Computed values

[PBEsol+SOC] tetragonal FeSi₂ (iron disilicide) (space group P4/mmm): electronic DOS in a window of about ±0.2 eV centered on the Fermi energy = 0.394 states/eV per atom
[DFT (r2SCAN)] trigonal Mo₃RhPt₂ (space group P3m1): electronic DOS in a window of about ±0.2 eV centered on the Fermi energy = 0.910 states/eV per atom
[DFT (LDA)] tetragonal CrPt₄Pd₃ (space group I4/mmm): electronic DOS in a window of about ±0.2 eV centered on the Fermi energy = 1.437 states/eV per atom, near-E_F spin polarization = 28.75 %, maximum spin magnetic moment on a single atom = 2.240 μ_B
[DFT (r2SCAN)] monoclinic Nb₂TaV₂Al (space group C2/m), under +3% shear between [001] and [010]: electronic DOS in a window of about ±0.2 eV centered on the Fermi energy = 0.921 states/eV per atom, energy difference ΔE with respect to the unstrained lattice = 3.207 meV atom⁻¹, shearing stress (τ) = 2.126 GPa
[DFT (r2SCAN)] cubic SmIr₃B (space group Pm-3m), +0.75% (001) biaxial strain: electronic DOS in a window of about ±0.2 eV centered on the Fermi energy = 1.687 states/eV per atom, near-E_F spin polarization = 69.00 %, maximum spin magnetic moment on a single atom = 5.051 μ_B, energy difference ΔE with respect to the unstrained lattice = 2.331 meV atom⁻¹, average in-plane normal stress (+ tensile, − compressive) = 3.268 GPa
[DFT (PBEsol)] tetragonal Nb₄W₅ (space group I4/mmm), +3.6% [110] uniaxial strain: electronic DOS in a window of about ±0.2 eV centered on the Fermi energy = 0.563 states/eV per atom, energy difference ΔE with respect to the unstrained lattice = 14.44 meV atom⁻¹, uniaxial normal stress (compression negative) = 7.879 GPa
[DFT (PBEsol)] 1T-palladium diselenide, under +2.4% shear between [0001] and [1-100]: electronic DOS in a window of about ±0.2 eV centered on the Fermi energy = 0.407 states/eV per atom, Fermi-surface average of v_F = 5.736 10⁵ m/s, energy difference ΔE with respect to the unstrained lattice = 0.682 meV atom⁻¹, shearing stress (τ) = 0.593 GPa
[DFT (LDA)] rhombohedral TaNbRuCo₃ (space group R3m), +2.4% (11-20) biaxial strain: electronic DOS in a window of about ±0.2 eV centered on the Fermi energy = 1.548 states/eV per atom, maximum spin magnetic moment on a single atom = 0.033 μ_B
[LAK] NbCu3 (space group Fm-3m): electronic DOS in a window of about ±0.2 eV centered on the Fermi energy = 0.379 states/eV per atom, Fermi-surface average of v_F = 4.105 10⁵ m/s
[BEEF-vdW] rhombohedral Co₃Ni₃Pt₂ (space group R3m): electronic DOS in a window of about ±0.2 eV centered on the Fermi energy = 1.477 states/eV per atom, near-E_F spin polarization = -78.38 %, maximum spin magnetic moment on a single atom = 1.938 μ_B
[r2SCAN+D4] rhombohedral Ag₂S₃ (space group R-3m): electronic DOS in a window of about ±0.2 eV centered on the Fermi energy = 0.448 states/eV per atom
[hybrid DFT (HSE06)] rhombohedral TiNi (nitinol) (space group R-3m): electronic DOS in a window of about ±0.2 eV centered on the Fermi energy = 0.521 states/eV per atom, Fermi-surface average of v_F = 2.268 10⁵ m/s
[WC] orthorhombic Ni₃Li (space group Pmm2): electronic DOS in a window of about ±0.2 eV centered on the Fermi energy = 1.148 states/eV per atom, Fermi-surface average of v_F = 2.012 10⁵ m/s, near-E_F spin polarization = -60.55 %, maximum spin magnetic moment on a single atom = 0.474 μ_B
[WC] rhombohedral LaLuSbBi (space group R3m): electronic DOS in a window of about ±0.2 eV centered on the Fermi energy = 0.166 states/eV per atom, Fermi-surface average of v_F = 6.155 10⁵ m/s
[DFT (PBEsol)] tetragonal Ta₂Nb₅ (space group I4/mmm): electronic DOS in a window of about ±0.2 eV centered on the Fermi energy = 1.439 states/eV per atom
[DFT (r2SCAN)] tetragonal LaCu₂Ga₂ (space group P4/nmm): electronic DOS in a window of about ±0.2 eV centered on the Fermi energy = 0.592 states/eV per atom
[r2SCAN+SOC] Sc3Ir2Cd3 (space group P-62m): electronic DOS in a window of about ±0.2 eV centered on the Fermi energy = 0.592 states/eV per atom
[hybrid DFT (HSE06)] orthorhombic Hf₄TiCr (space group Amm2): electronic DOS in a window of about ±0.2 eV centered on the Fermi energy = 0.822 states/eV per atom
[DFT (PBEsol)] cubic Co₂NiAl (space group Fm-3m), +0.8% [111] uniaxial strain: electronic DOS in a window of about ±0.2 eV centered on the Fermi energy = 0.983 states/eV per atom, Fermi-surface average of v_F = 2.148 10⁵ m/s, near-E_F spin polarization = -51.58 %, maximum spin magnetic moment on a single atom = 0.987 μ_B, magnetocrystalline anisotropy energy (positive for an easy axis) = 0.002 meV atom⁻¹, magnetocrystalline anisotropy energy per unit volume (positive values favor an easy axis) = 0.026 MJ/m³
[DFT (PBEsol)] C15 TaV2 (space group Fd-3m): electronic DOS in a window of about ±0.2 eV centered on the Fermi energy = 1.492 states/eV per atom
[r2SCAN+rVV10] tetragonal Ba₂TiSnS₆ (space group P4mm), -1.6% (001) biaxial strain: electronic DOS in a window of about ±0.2 eV centered on the Fermi energy = 0.193 states/eV per atom
[DFT (r2SCAN)] tetragonal Hg₂PoTe (space group P4/mmm): electronic DOS in a window of about ±0.2 eV centered on the Fermi energy = 0.603 states/eV per atom, Fermi-surface average of v_F = 7.500 10⁵ m/s
[PBEsol+SOC] YSb (space group P4/mmm): electronic DOS in a window of about ±0.2 eV centered on the Fermi energy = 0.883 states/eV per atom
[MS-B86bl] tetragonal CoNi₂Zn (space group P4/mmm) (remark: doubtful: it relaxed to a cell whose proportions differ from the given one's by over 8%): electronic DOS in a window of about ±0.2 eV centered on the Fermi energy = 0.791 states/eV per atom, Fermi-surface average of v_F = 2.783 10⁵ m/s, near-E_F spin polarization = -66.77 %, maximum spin magnetic moment on a single atom = 1.970 μ_B
[optB88-vdW] Au2CoSn (space group Fm-3m) (remark: not the ground state): electronic DOS in a window of about ±0.2 eV centered on the Fermi energy = 1.187 states/eV per atom, Fermi-surface average of v_F = 2.558 10⁵ m/s, near-E_F spin polarization = -64.68 %, maximum spin magnetic moment on a single atom = 1.400 μ_B
[r2SCAN+SOC] V5Mo4 (space group P-3m1): electronic DOS in a window of about ±0.2 eV centered on the Fermi energy = 0.868 states/eV per atom
[DFT (r2SCAN)] monoclinic ZrTaSnSe₆ (space group Cm): electronic DOS in a window of about ±0.2 eV centered on the Fermi energy = 0.238 states/eV per atom
[DFT (r2SCAN)] La2CoCuGe2 (space group P-6m2): electronic DOS in a window of about ±0.2 eV centered on the Fermi energy = 0.813 states/eV per atom
[DFT (LDA)] tetragonal UCo₂Ge₂ (space group I4/mmm), +0.8% (001) biaxial strain (remark: doubtful: the cell isn't fully relaxed): electronic DOS in a window of about ±0.2 eV centered on the Fermi energy = 1.851 states/eV per atom, near-E_F spin polarization = 60.74 %, maximum spin magnetic moment on a single atom = 1.219 μ_B, energy difference ΔE with respect to the unstrained lattice = 1.166 meV atom⁻¹, average in-plane normal stress (+ tensile, − compressive) = 2.151 GPa
[DFT (PBEsol)] orthorhombic Sc₃CuO (space group Cmcm), +2% [100] uniaxial strain: electronic DOS in a window of about ±0.2 eV centered on the Fermi energy = 0.884 states/eV per atom, energy difference ΔE with respect to the unstrained lattice = 2.700 meV atom⁻¹, uniaxial normal stress (compression negative) = 2.796 GPa
[DFT (LDA)] trigonal NbTiMoS₆ (space group P3m1): electronic DOS in a window of about ±0.2 eV centered on the Fermi energy = 0.487 states/eV per atom
[DFT (PBEsol)] rhombohedral Sc₃Ru₄Sb (space group R-3m): electronic DOS in a window of about ±0.2 eV centered on the Fermi energy = 0.680 states/eV per atom